Calculated properties

Within B2GP-PLYP-D3(BJ)//ωB97X-D3(BJ), the gas-phase dissociative electron attachment e⁻ + GaCl2(NMe3) → GaCl(NMe3) + Cl⁻ (remark: not checked against measurements) is found to have a thermochemical threshold Eth(0 K) of -0.84 eV.
Within PBE0-D3(BJ)//ωB97X-D3(BJ), the gas-phase dissociative ionization e⁻ + BMe2(StBu) → BMe2 + StBu⁺ (rearranged) + 2 e⁻ (remark: not checked against measurements) is found to have a thermochemical threshold Eth(0 K) of 10.71 eV.
the gas-phase dissociative ionization e⁻ + N2H → N2 + H⁺ + 2 e⁻ (parent molecule: diazenyl radical) was studied in PBE0-D3(BJ)//ωB97X-D3(BJ) (remark: not checked against measurements; the neutral has a lower form), where its thermochemical threshold Eth(0 K) equals 13.54 eV.
dissociative ionization of gaseous Si(O)H(OH) into SiO(OH) + H⁺ + 2 e⁻ by electron impact was studied in CCSD(T)//ωB97X-D3(BJ) (remark: not checked against measurements), where its thermochemical threshold Eth(0 K) equals 17.37 eV.
Within PBE0-D3(BJ)//ωB97X-D3(BJ), dissociative ionization of gaseous GeOBr into GeBr + O⁺ + 2 e⁻ by electron impact (remark: not checked against measurements) is found to have a thermochemical threshold Eth(0 K) of 17.84 eV.
Within ωB97M-V//ωB97X-D3(BJ), the gas-phase ion-pair formation e⁻ + Pt(CO)2(NCMe) → Pt(CO)(NCMe)⁻ + CO⁺ + e⁻ (NCMe: acetonitrile) (remark: not checked against measurements) is found to have a thermochemical threshold Eth(0 K) of 14.46 eV.
Within ωB97M-V//ωB97X-D3(BJ), the gas-phase dissociative ionization e⁻ + PH2(SiMe3) → PH2 + SiMe3⁺ + 2 e⁻ (remark: not checked against measurements) is found to have a thermochemical threshold Eth(0 K) of 9.34 eV.
the gas-phase ion-pair formation e⁻ + Co(C2Me2)(CO)(NO) → Co(C2Me2)(NO)⁻ + CO⁺ + e⁻ (C2Me2: 2-butyne) was studied in r2SCAN-D4//ωB97X-D3(BJ) (remark: not checked against measurements), where its thermochemical threshold Eth(0 K) equals 14.71 eV.
the gas-phase ion-pair formation e⁻ + InMe2(vinyl) → InMe2⁺ + C2H3⁻ + e⁻ was studied in B2GP-PLYP-D3(BJ)//ωB97X-D3(BJ) (remark: not checked against measurements), where its thermochemical threshold Eth(0 K) equals 8.25 eV.
electron-impact cracking of C₂F₃I gas to CFI⁺ + CF₂ + 2e⁻ (parent molecule: trifluoroiodoethylene) was studied in CCSD(T)//ωB97X-D3(BJ), where its thermochemical threshold Eth(0 K) equals 12.96 eV.
Within B2GP-PLYP-D3(BJ)//ωB97X-D3(BJ), the gas-phase ion-pair formation e⁻ + IrCp(CO)(N2) → IrCp(N2)⁻ + CO⁺ + e⁻ (remark: not checked against measurements) is found to have a thermochemical threshold Eth(0 K) of 15.58 eV.
Within CCSD(T)//ωB97X-D3(BJ), the gas-phase dissociative electron attachment e⁻ + SeCl(OEt) → SeCl⁻ + OEt (remark: not checked against measurements; a structure keeps a stray imaginary mode) is found to have a thermochemical threshold Eth(0 K) of -0.02 eV.
the gas-phase dissociative electron attachment e⁻ + PtF6 → PtF5 + F⁻ was studied in B2GP-PLYP-D3(BJ)//ωB97X-D3(BJ) (remark: not checked against measurements), where its thermochemical threshold Eth(0 K) equals -1.13 eV.
Within PBE0-D3(BJ)//ωB97X-D3(BJ), the gas-phase dissociative electron attachment e⁻ + Si(allyl)H3 → SiH3⁻ + allyl (remark: not checked against measurements) is found to have a thermochemical threshold Eth(0 K) of 1.57 eV.
the loss of Br⁻ from MnBr(CO)₃ on gas-phase electron attachment to leave neutral Mn(CO)₃ was studied in PBE0-D3(BJ)//ωB97X-D3(BJ) (remark: not checked against measurements; the double hybrid and the other functionals disagree), where its thermochemical threshold Eth(0 K) equals 0.10 eV.
Within PBE0-D3(BJ)//ωB97X-D3(BJ), VH₂⁻ formation by electron attachment to gas-phase VH₃ with loss of a neutral hydrogen atom (remark: not checked against measurements) is found to have a thermochemical threshold Eth(0 K) of 1.34 eV.